DFT-r2SCAN run on cubic intermetallic RuAl (#221), F at a vacancy of Ru near Ru on Al's site (remark: it's magnetic in only some functionals) finished: distance from the F defect atom to the nearest Ru site of the perfect lattice = 0.98 Å